Computed values

SrTi₂GeO₆ [P4/mmm, no. 123] (pressurized to 2 GPa) was studied in mBJ (remark: doubtful), where its electron band mass equals 0.75 m_0.
ordered Sn₀.₂₅Ge₀.₇₅Se [Pm, no. 6] (+3% biaxial strain in (001), no Poisson relaxation) was studied in rev-vdW-DF2, where its electron band mass equals 0.27 m_0.